Calculated properties

compound & symmetry & case & theory & remark & result \\
\hline
TiP2O6F2 & P-3m1 & sheet, 2 layers & mTASK & - & reciprocal of the direction-averaged inverse hole effective mass 1.304 m₀ \\
trigonal ScRbS₂O₈ & P3̄, no. 147 & neutral O vacancy defect (4-fold site), 36-atom cell, from the pure elements & HSE06 & doubtful: the cells may differ in a second way, such as a distortion that only some of them made, so their differences needn't come from the stated change & E_form 2.56 eV \\
tetragonal Al₁₁Cu₅ & P4mm, no. 99 & - & WC & - & density of electronic states g(E) within roughly 0.4 eV on either side of the Fermi level 0.323 states/eV per atom \\
(110)-oriented cubic CrW₃ surface & Fm3̄m, no. 225 & 4.4 Å film & r²SCAN & - & average nearest-neighbor distance ⟨dNN⟩ 2.486 Å; z_max − z_min of the slab's atomic positions 2.175 Å; minimum nearest-neighbour distance 2.454 Å \\